Task: estimate the r2SCAN+D3(BJ) result for CH7Ga3O [P-1] (-3.6% biaxial strain in the (010) plane, other dimensions held) (remark: doubtful).
Answer: mh* (harmonic average over directions) 0.942 mₑ

Task: estimate the HSE06+D3 result for C2H8N2 [P21/c] (at 4 GPa) (remark: doubtful).
Answer: mh* (harmonic average over directions) 1.004 mₑ

Q: What does LMBJ give for BiNbO4 [P2/c]?
A: The mh* (harmonic average over directions) is 0.914 mₑ.

Task: estimate the rev-vdW-DF2 result for Mg2HfZrN4 [P2/m] (+2% biaxial strain in the (001) plane).
Answer: mh* (harmonic average over directions) 0.498 mₑ

Task: estimate the PBEsol result for Na4C4P3N [Amm2].
Answer: mh* (harmonic average over directions) 2.359 mₑ and ΔE relative to the Fmm2 configuration -6.255 meV/atom

Q: What does PBEsol give for Na2Bi2O2SSe [Cm] (remark: doubtful: it relaxed to a cell whose proportions differ from the given one's by over 8%)?
A: The mh* (harmonic average over directions) is 0.881 mₑ and the ΔE relative to the P4mm configuration is 2.165 meV/atom.

Task: estimate the r²SCAN result for K2AgAsSeS3 [Cm] (remark: doubtful).
Answer: mh* (harmonic average over directions) 1.671 mₑ

Q: What does mBJ give for YAgO2 [P6_3/mmc] (remark: doubtful)?
A: The mh* (harmonic average over directions) is 1.477 mₑ.

Q: What does r²SCAN give for K5HF4 [R-3m]?
A: The mh* (harmonic average over directions) is 4.248 mₑ.

Task: estimate the PBEsol result for MgIn2Se2Te2 [C2] (-2.4% biaxial strain in the (001) plane).
Answer: mh* (harmonic average over directions) 0.191 mₑ, strain energy 7.401 meV/atom and average of the two in-plane principal stresses (tension taken as positive) -1.590 GPa

Q: What does r2SCAN+D3(BJ) give for In2Al2STe3 [P3m1] (+1% biaxial strain in the (0001) plane)?
A: The mh* (harmonic average over directions) is 0.274 mₑ, the strain energy is 1.596 meV/atom and the average of the two in-plane principal stresses (tension taken as positive) is 0.825 GPa.

Task: estimate the SG4 result for ZnTe [P6_422] (-2% biaxial strain in the (10-10) plane).
Answer: mh* (harmonic average over directions) 0.109 mₑ, strain energy 6.961 meV/atom and average of the two in-plane principal stresses (tension taken as positive) -2.200 GPa
Measurements on unstrained ZnTe (phase not stated) find a hole mass of 0.6 m_e (directional geometric average mass).

Task: estimate the TM result for MgB2GeO6 [R-3] (+3% shear strain between [1-100] and [0001]).
Answer: mh* (harmonic average over directions) 1.469 mₑ, strain energy 1.862 meV/atom and τ_shear 2.390 GPa

Q: What does LDA give for Cs2LiRhF6 [Fm-3m] (remark: doubtful)?
A: The mh* (harmonic average over directions) is 7.232 mₑ.

Q: What does r²SCAN give for Cd4ZnSeTe4 [R3m]?
A: The mh* (harmonic average over directions) is 0.222 mₑ.

Task: estimate the r²SCAN result for Na4CdAs2 [R-3m] (-1.2% biaxial strain in the (0001) plane).
Answer: mh* (harmonic average over directions) 0.702 mₑ, strain energy 1.407 meV/atom and average of the two in-plane principal stresses (tension taken as positive) -0.672 GPa